Simulation summary

According to PBEsol, the band of the bend of OH bonded to Si (mixed with the Si-O stretch of OH bonded to Si; motion of the slab's own bonds; the higher in wavenumber of 2 such; 2 modes per cell) at the reacting site after the step Y-O-H* + HfCl4 → Y-O-HfCl3* + HCl (earlier: YCp3 binds at O-H and loses Cp as CpH, then H2O replaces the grafted group's Cp with OH, releasing CpH (twice)) on (101) surface of α-cristobalite SiO2 with 4.9 Q³ silanols/nm² (simulation cell of 1.6 nm²) (remark: not checked against measurements; another conformer than in r2SCAN+rVV10; one OH had gained or lost an atom beforehand, which the equation doesn't show; the product may have lower forms) has an IR band intensity per simulation cell (electric field along the surface normal) of 6.1 km/mol.